When Sr2AuP in Fm-3m is calculated with PBEsol, the incompressibility is 51 GPa.

When CsLi2Bi in Pmmn is calculated with HSE06, the incompressibility is 15 GPa.

When Ru4CuPtAl6 in C2/m is calculated with PBEsol, the incompressibility is 204 GPa.

We ran SevenNet-0 (machine-learned potential) on Ba3PbSn2O9 in P-3m1 and found that its incompressibility is 121 GPa.

We ran HSE06 on VCo3Te4 in P-43m and found that its incompressibility is 46 GPa.

When Cd4SSe2Te in I-42m is calculated with PBEsol, the incompressibility is 51 GPa.

When barium aluminum tantalate in Fm-3m is calculated with r²SCAN, the incompressibility is 178 GPa.

When La4Ir4NiPd in C2/m is calculated with PBEsol, the incompressibility is 127 GPa.

We ran MACE-MPA-0 (machine-learned potential) on LaSbO4 in I41/a and found that its incompressibility is 116 GPa.

We ran PBEsol on K2NaI3 in Immm and found that its incompressibility is 13 GPa.

When Co2AgGa2 in P-3m1 is calculated with PBEsol, the incompressibility is 145 GPa.

We ran HISS on AlGaSe3 in Cc and found that its incompressibility is 29 GPa.

When ZnMoN2 in P6_3/mmc is calculated with PBEsol, the incompressibility is 277 GPa.

When HfTa2Mo in P4/mmm is calculated with N12, the incompressibility is 182 GPa.

We ran PET-OMat-S (machine-learned potential) on Ba2H2BrCl3 in Pm and found that its incompressibility is 27 GPa.

When YCu4Ag in F-43m is calculated with PET-OMat-S (machine-learned potential), the incompressibility is 98 GPa.

We ran rigid-ion Morse (force field) on Mg3ZnGe2O8 in P-3m1 and found that its incompressibility is 107 GPa.

We ran PBEsol on Ca2Si3GeO10 in P-1 and found that its incompressibility is 155 GPa.

We ran PBEsol on CuInAl3GaSe8 in R3m and found that its incompressibility is 72 GPa.

When CsRb3Tl2In2Te4 in Pm is calculated with PBEsol, the incompressibility is 15 GPa.

When Sc4Al3N7 in R-3m is calculated with PBEsol, the incompressibility is 228 GPa.

We ran PBEsol on In3Al3As4Sb2 in Cm and found that its incompressibility is 57 GPa.

When Li2ZnScInSe4S in Cm is calculated with PET-OMat-S+D3(BJ) (machine-learned potential), the incompressibility is 41 GPa.

When Ti2Ir2RhPt3 in Fmmm is calculated with PET-MAD-S 1.6 (machine-learned potential), the incompressibility is 243 GPa.